Computed values

Q: What does r2SCAN give for rock-salt LuS (Fm-3m)?
A: The compression modulus is 111 GPa.

Task: estimate the PBEsol result for Y2AuGa3 (P3m1).
Answer: compression modulus 88 GPa

Q: What does r2SCAN give for Ta3Mo (Fm-3m)?
A: The compression modulus is 219 GPa.

Q: What does r2SCAN give for MgB2O4 (C2/c)?
A: The compression modulus is 166 GPa.

Task: estimate the PBEsol result for antiperovskite Ca3GeN.
Answer: compression modulus 60 GPa

Task: estimate the r2SCAN+U+rVV10 result for LuWO4 (P-1).
Answer: compression modulus 167 GPa

Q: What does r2SCAN give for Ca5Al2 (P21/m)?
A: The compression modulus is 27 GPa.

Q: What does r2SCAN+rVV10 give for CdIn4P4S (R3m)?
A: The compression modulus is 69 GPa.

Task: estimate the r2SCAN+U result for Sr4Cu2O7 (P21/c).
Answer: compression modulus 105 GPa

Q: What does r2SCAN give for TaMoB2 (Amm2)?
A: The compression modulus is 312 GPa.

Task: estimate the r2SCAN result for Mg2IrAl (P63/mmc).
Answer: compression modulus 103 GPa

Q: What does PBEsol give for Sc3AlN2 (P63/mmc)?
A: The compression modulus is 133 GPa.